DFT results

Task: estimate the r2SCAN result for Cu$_{2}$GaAlSe$_{4}$ (I$\bar{4}$2m).
Answer: rms displacement at 298 K (Se, c) 0.092 Å and rms displacement at 298 K (Se, perpendicular to c) 0.096 Å

Task: estimate the r2SCAN result for SrTiGeO$_{5}$ (P2$_{1}$/c).
Answer: rms displacement at 298 K (Ge, a) 0.062 Å, rms displacement at 298 K (Ge, b) 0.061 Å, rms displacement at 298 K (Ge, c) 0.069 Å, rms displacement at 298 K (O, a) 0.089 Å, rms displacement at 298 K (O, b) 0.080 Å and rms displacement at 298 K (O, c) 0.092 Å

Q: What does r²SCAN+rVV10 give for CsLa$_{2}$CuTeS$_{3}$ (Cmcm)?
A: The rms displacement at 298 K (Cs, a) is 0.142 Å, the rms displacement at 298 K (Cs, b) is 0.130 Å, the rms displacement at 298 K (Cs, c) is 0.125 Å, the rms displacement at 298 K (La, a) is 0.083 Å, the rms displacement at 298 K (La, b) is 0.094 Å and the rms displacement at 298 K (La, c) is 0.092 Å.

Task: estimate the r2SCAN result for Na$_{4}$VO$_{4}$(OH) (Pnma).
Answer: rms displacement at 298 K (Na, a) 0.135 Å, rms displacement at 298 K (Na, b) 0.134 Å, rms displacement at 298 K (Na, c) 0.133 Å, rms displacement at 298 K (V, a) 0.098 Å, rms displacement at 298 K (V, b) 0.081 Å and rms displacement at 298 K (V, c) 0.085 Å

Task: estimate the r²SCAN+U result for Nd$_{3}$FeO$_{6}$ (Cmc2$_{1}$).
Answer: rms displacement at 298 K (Nd, a) 0.068 Å, rms displacement at 298 K (Nd, b) 0.069 Å, rms displacement at 298 K (Nd, c) 0.067 Å, rms displacement at 298 K (Fe, a) 0.078 Å, rms displacement at 298 K (Fe, b) 0.072 Å and rms displacement at 298 K (Fe, c) 0.062 Å

Task: estimate the r2SCAN result for HfBeSi (P6$_{3}$/mmc).
Answer: rms displacement at 298 K (Hf, c) 0.051 Å, rms displacement at 298 K (Hf, perpendicular to c) 0.058 Å, rms displacement at 298 K (Be, c) 0.088 Å, rms displacement at 298 K (Be, perpendicular to c) 0.067 Å, rms displacement at 298 K (Si, c) 0.067 Å and rms displacement at 298 K (Si, perpendicular to c) 0.057 Å

Q: What does r²SCAN+rVV10 give for BiAuO3 (Pnma)?
A: The rms displacement at 298 K (O, a) is 0.109 Å, the rms displacement at 298 K (O, b) is 0.085 Å and the rms displacement at 298 K (O, c) is 0.091 Å.

Q: What does r2SCAN give for RbLaO$_{2}$ (R$\bar{3}$m)?
A: The rms displacement at 298 K (Rb, c) is 0.111 Å, the rms displacement at 298 K (Rb, perpendicular to c) is 0.131 Å, the rms displacement at 298 K (La, c) is 0.095 Å, the rms displacement at 298 K (La, perpendicular to c) is 0.069 Å, the rms displacement at 298 K (O, c) is 0.101 Å and the rms displacement at 298 K (O, perpendicular to c) is 0.096 Å.